Within rMS-RPBEl, a (10-10)-oriented Zr2Hf surface (P6/mmm) (film 17.1 angstroms in thickness) is found to have an electronic density of states near the Fermi level (within about 0.2 eV) of 0.969 states/eV per atom.
A neutral Cr vacancy (next to 9 Cr and 5 V) in V3Cr5 (P4/mmm) (32-atom cell) was studied in r²SCAN, where its mean outward displacement of first-shell atoms from the defect site equals -0.020 Å and its largest host-atom relaxation distance equals 0.044 Å.